Computed values

Formula & Space group & Functional & Result \\
\hline
YBiO$_{2}$S & P2$_{1}$/m, #11 & r2SCAN meta-GGA & electron effective mass along the b axis 0.56 mₑ; m$_{e}$* at 9° from [10$\bar{1}$] 0.58 mₑ; m$_{e}$* at 2° from [101] 2.9 mₑ \\
NaCeIrH6 & F-43m & r2SCAN meta-GGA & ε′(633 nm) 1.6; optical dielectric constant (imaginary part, 633 nm) 4.3 \\
Tb$_{2}$CuGe$_{4}$O$_{12}$ & P$\bar{1}$, #2 & r2SCAN+U & electric field gradient V$_{zz}$ at Cu -15.0 ×10²¹ V/m²; Cu quadrupolar asymmetry parameter η$_{Q}$ 0.02; magnitude of C$_{Q}$(Cu) 79.9 MHz; maximum copper nuclear quadrupole resonance (NQR) frequency 40.0 MHz \\
SrCaYBiO$_{6}$ & P$\bar{4}$n2, #118 & r2SCAN + spin-orbit coupling & electronic band gap at the r2SCAN+SOC level 2.80 eV \\
Sc$_{2}$MnRh$_{5}$B$_{2}$ & P4/mbm, #127 & r2SCAN meta-GGA & average Sc Bader charge 1.65 e; average Mn Bader charge 0.71 e; average Rh Bader charge -0.76 e; average B Bader charge -0.10 e \\
La$_{2}$Pt$_{4}$GeSb$_{3}$ & P$\bar{4}$m2, #115 & r2SCAN meta-GGA & L* 75; CIE 1976 a* coordinate -4; color parameter b* 2; C*$_{ab}$ 5 \\
LiHgSnI3 & P21/m & r2SCAN+rVV10 & E above hull 82 meV atom⁻¹; cohesive energy 2.33 eV per atom; D$_{calc}$ 5.21 g/cm3; formation enthalpy with spin-orbit coupling -0.606 eV per atom \\
KBS4O12Cl4 & Cc & HSE06 hybrid DFT & calculated minimum direct band gap 6.61 eV; calculated band gap including spin-orbit coupling 6.59 eV \\